Q: What does r2SCAN+SOC give for a (1 1 0)-oriented LaSc2Al3 surface (space group P4/mmm, no. 123) (t_film = 7.3 Å)?
A: The E_surf is 1.2 J/m2.